We ran HSE06 on Rh2O3(II)-type Ga2O3 (+1% isotropic strain within the (010) plane) and found that its longest distance from Ga to its first shell of neighbours is 2.156 Å and its strain normal to the (010) plane is -0.716 %.